DFT results

1. BiP3O9 (space group C2221), holes: HSE06 with spin–orbit coupling Seebeck coefficient α for a doping density of 1e+18/cm³ at 900 K 806 uV/K, Seebeck coefficient α for a doping density of 1e+19/cm³ at 900 K 608 uV/K, Seebeck coefficient α for a doping density of 1e+20/cm³ at 900 K 409 uV/K, Seebeck coefficient α for a doping density of 1e+21/cm³ at 900 K 209 uV/K
2. Ba3Ca3As4P2 (space group P-62m): r2SCAN+rVV10 square root of the per-axis mean-square displacement (MSD) of Ba at 298 K 0.102 Å, square root of the per-axis mean-square displacement (MSD) of Ca at 298 K 0.109 Å, square root of the per-axis mean-square displacement (MSD) of As at 298 K 0.112 Å, square root of the per-axis mean-square displacement (MSD) of P at 298 K 0.109 Å
3. mercury thioindate (HgIn2S4) (space group Fd-3m, No. 227), holes in the valence band: HSE06 with spin–orbit coupling Seebeck coefficient α for a doping density of 1e+18/cm³ at 600 K 765 uV/K, Seebeck coefficient α for a doping density of 1e+19/cm³ at 600 K 566 uV/K, Seebeck coefficient α for a doping density of 1e+20/cm³ at 600 K 368 uV/K, Seebeck coefficient α for a doping density of 1e+21/cm³ at 600 K 171 uV/K
4. KO2Sb (space group C2/c, No. 15), holes in the valence band: r2SCAN with spin–orbit coupling Seebeck coefficient α for a doping density of 1e+18/cm³ at 600 K 757 uV/K, Seebeck coefficient α for a doping density of 1e+19/cm³ at 600 K 559 uV/K, Seebeck coefficient α for a doping density of 1e+20/cm³ at 600 K 361 uV/K, Seebeck coefficient α for a doping density of 1e+21/cm³ at 600 K 170 uV/K